compound	space group	system	method	remark	result
LaFeCN	P4/nmm	-	r²SCAN+rVV10	-	density of electronic states g(E) within roughly 0.2 eV on either side of the Fermi level 0.382 states/eV per atom
Sn₄BiTe₅	I4/m	(110)-oriented surface, d_slab = 7.0 Å	PBEsol	-	density of electronic states g(E) within roughly 0.2 eV on either side of the Fermi level 0.407 states/eV per atom
Mg₅In	Amm2	(100)-oriented surface, d_slab = 9.7 Å	HSE03	doubtful	density of electronic states g(E) within roughly 0.2 eV on either side of the Fermi level 0.399 states/eV per atom
RuCoGaGe	F4̄3m	-	PBEsol+SOC	-	density of electronic states g(E) within roughly 0.2 eV on either side of the Fermi level 0.467 states/eV per atom
Ni₂Al₂Se₅	P3̄m1	2D form, 1-layer slab	HSE06	not the ground state; doubtful	density of electronic states g(E) within roughly 0.2 eV on either side of the Fermi level 0.301 states/eV per atom
MgAgCu2	I-4m2	-	MGGAC	-	density of electronic states g(E) within roughly 0.2 eV on either side of the Fermi level 0.288 states/eV per atom; average band velocity magnitude at EF 11.91 10⁵ m/s
Sr₃CaZn₂	-	(110)-oriented film, roughly 8 angstroms thick	BEEF-vdW	-	density of electronic states g(E) within roughly 0.2 eV on either side of the Fermi level 0.963 states/eV per atom
Ca₂PdAu	-	(110)-oriented film, t ≈ 10 Å, outermost Ca atoms replaced with Sc	HSE06	-	density of electronic states g(E) within roughly 0.2 eV on either side of the Fermi level 0.613 states/eV per atom
Mn3Rh	Pm-3m	(111) surface, 6.2 Å film	PBEsol	doubtful	density of electronic states g(E) within roughly 0.2 eV on either side of the Fermi level 1.172 states/eV per atom; spin polarization around the Fermi energy -1.92 %; maximum local spin moment 1.891 Bohr magnetons
WPt₁₂	Im3̄	(001)-oriented surface, d_slab = 7.4 Å	r²SCAN	-	density of electronic states g(E) within roughly 0.2 eV on either side of the Fermi level 1.052 states/eV per atom
WReS₃Se	Cm	2D form, 1-layer slab	HSE06+D3(BJ)	-	density of electronic states g(E) within roughly 0.2 eV on either side of the Fermi level 0.396 states/eV per atom
Rh₄Cu	I4/m	(110)-oriented surface, d_slab = 4.2 Å	rev-vdW-DF2	-	density of electronic states g(E) within roughly 0.2 eV on either side of the Fermi level 2.274 states/eV per atom
NbCo₃Al₂	P4/mmm	-	PBEsol	-	density of electronic states g(E) within roughly 0.2 eV on either side of the Fermi level 0.519 states/eV per atom; GH 113.4 GPa; Young's modulus E in the Hill approximation 287.4 GPa; single-crystal elastic constant C11 342.5 GPa; single-crystal elastic constant C12 126.6 GPa; single-crystal elastic constant C13 147.4 GPa
Ti₃Fe₂Ga	P4/mmm	(110)-oriented surface, d_slab = 8.2 Å	rMS-RPBEl	-	density of electronic states g(E) within roughly 0.2 eV on either side of the Fermi level 0.609 states/eV per atom
CaCoNiSi₂	I4̄m2	(100)-oriented surface, d_slab = 3.9 Å	PBEsol	doubtful	density of electronic states g(E) within roughly 0.2 eV on either side of the Fermi level 0.710 states/eV per atom
Ti₃Zn₂Ga	Cmmm	-	vdW-DF2	-	density of electronic states g(E) within roughly 0.2 eV on either side of the Fermi level 0.947 states/eV per atom
SrCuAs	-	(11-20) film, about 8 Å thick (on the ordered crystal's own axes), with Bi for the outermost As	LDA	-	density of electronic states g(E) within roughly 0.2 eV on either side of the Fermi level 0.345 states/eV per atom
Nb2WTiO8	Cmmm	(100) surface, 10.2 Å film	PBEsol	-	density of electronic states g(E) within roughly 0.2 eV on either side of the Fermi level 0.452 states/eV per atom
Mn₂AlSi	P4/mmm	-	LDA	-	density of electronic states g(E) within roughly 0.2 eV on either side of the Fermi level 0.852 states/eV per atom; average band velocity magnitude at EF 2.900 10⁵ m/s; spin polarization around the Fermi energy -77.67 %; maximum local spin moment 1.347 Bohr magnetons
MgIr₂In	Fm3̄m	(110)-oriented surface, d_slab = 8.9 Å	r²SCAN	doubtful	density of electronic states g(E) within roughly 0.2 eV on either side of the Fermi level 0.611 states/eV per atom
Ti₇Mn₂	C2/m	(001)-oriented surface, d_slab = 17.9 Å	r²SCAN+rVV10	-	density of electronic states g(E) within roughly 0.2 eV on either side of the Fermi level 1.087 states/eV per atom
NbWO₄	I4₁md	(110)-oriented surface, d_slab = 7.3 Å	HSE06	-	density of electronic states g(E) within roughly 0.2 eV on either side of the Fermi level 0.145 states/eV per atom
In₂PSb	P3̄m1	(101̄0)-oriented surface, d_slab = 6.9 Å	HISS	doubtful	density of electronic states g(E) within roughly 0.2 eV on either side of the Fermi level 0.268 states/eV per atom
LaAg₂Zn₂	-	(100)-oriented film, thickness ≈ 8 Å, indices referred to the ordered cell, Hg substituted for the outermost Ag	HSE06	doubtful	density of electronic states g(E) within roughly 0.2 eV on either side of the Fermi level 0.482 states/eV per atom
AuAg₄In	Cmmm	-	LDA	-	density of electronic states g(E) within roughly 0.2 eV on either side of the Fermi level 0.286 states/eV per atom
TaSn₂	P6₄22	(0001)-oriented surface, d_slab = 14.8 Å	r²SCAN-L	-	density of electronic states g(E) within roughly 0.2 eV on either side of the Fermi level 0.796 states/eV per atom
ScIrBi	F4̄3m	(110)-oriented surface, d_slab = 6.8 Å	vdW-DF3-opt1	-	density of electronic states g(E) within roughly 0.2 eV on either side of the Fermi level 0.964 states/eV per atom
PdAuAgIn	I-4m2	(100) surface, 6.2 Å film	PBEsol	-	density of electronic states g(E) within roughly 0.2 eV on either side of the Fermi level 0.397 states/eV per atom
Ti₄Ru	R3̄m	-	vdW-DF	-	density of electronic states g(E) within roughly 0.2 eV on either side of the Fermi level 1.063 states/eV per atom
Mn₂Ni₄Zn₃	C2/m	(001)-oriented surface, d_slab = 14.7 Å	HSE06	-	density of electronic states g(E) within roughly 0.2 eV on either side of the Fermi level 0.343 states/eV per atom; spin polarization around the Fermi energy -28.39 %; maximum local spin moment 4.022 Bohr magnetons
Zr₃NbCu₂	P4/mmm	(101)-oriented surface, d_slab = 9.3 Å	r²SCAN+D3(BJ)-ATM	-	density of electronic states g(E) within roughly 0.2 eV on either side of the Fermi level 1.174 states/eV per atom
NbV₆Mo₂	C2/m	-	rev-vdW-DF2	-	density of electronic states g(E) within roughly 0.2 eV on either side of the Fermi level 1.286 states/eV per atom